Calculated properties

1. hydroxylated anatase TiO2(001), with 4.7 terminal OH per nm², Ti atom (in C11H19O2Ti; bonded to 2 O and 5 C, and to O of the surface) of the adsorbed product of the step O-Ti(C5Me5)(OMe)2* + H2O → O-Ti(C5Me5)(OH)(OMe)* + MeOH (earlier: Ti(C5Me5)(OMe)3 binds at O-H and loses OMe as MeOH), coverage 0.78 per nm²: PBEsol ΔSCF on r2SCAN+rVV10 geometries (remark: its lab check passed, but had no case like this; the real surface's full reconstruction is left out; its calibration, in a metal, may not carry over; the product may have lower forms; less sure for a transition metal in a compound) Ti 2p3/2 binding energy (referenced to the vacuum level of the adsorbate-free surface, calibrated to one measured line) 462.15 eV